compound  system  method  remark  energy (enthalpy) relative to Ab Bc stacking [meV per unit cell]  spacing of the atomic planes bounding the van der Waals gap [Å]
a parallel bilayer of BN in Ab Ab stacking  under a vertical pressure of 0.5 GPa, sites lettered from the bottom, anions in capitals  rev-vdW-DF2  not checked against measurements; sensitive to the choice of valence shells  30.67  3.506